Ag$_{6}$Cu in R-3m, No. 166, neutral Ag-site vacancy (site 3 of 3), supercell of 28 atoms by GGA-PBEsol -> mean density of states in a window of roughly ±0.4 eV centred on E$_{F}$ 0.270 states/eV per atom
WCoNi$_{2}$ in I-4m2, No. 119 by r2SCAN-L -> mean density of states in a window of roughly ±0.4 eV centred on E$_{F}$ 0.791 states/eV per atom
rock-salt ScS in Fm-3m, K substituting for Sc, 1 in 16 by MS-B86bl -> mean density of states in a window of roughly ±0.4 eV centred on E$_{F}$ 0.495 states/eV per atom
MnCo$_{7}$ in P4/mmm, No. 123 by r2SCAN meta-GGA -> mean density of states in a window of roughly ±0.4 eV centred on E$_{F}$ 0.703 states/eV per atom, spin polarization near the Fermi level -60.08 %, max. atomic spin moment m$_{s}$ 3.495 μB